Computed values

Q: What does r2SCAN give for an In atom (with a share of the trapped electrons; neighbours O at 2.22, 2.23 and 2.26 Å; H at 1.82 Å; nearest metal In at 2.84 Å; 1.82 Å from the defect) at an O vacancy holding one H (charge -1; as H on metal; the missing O was bonded to 4 In; nearest metals In at 1.9 Å, In at 2.0 Å, In at 2.5 Å, In at 2.7 Å and Ga at 3.6 Å) in InGaZnO$_4$ (amorphous, low density, 5.53 g/cm³) (remark: such values missed their lab check, which had only other elements; a learned potential made the glass; metals trap two of the electrons, and in HSE06 such forms are almost never as stable as charge +1; includes a lasting rearrangement of the glass)?
A: The quadrupole coupling constant C_Q of ¹¹⁵In is -336 MHz and the asymmetry parameter of the nuclear quadrupole interaction is 0.34.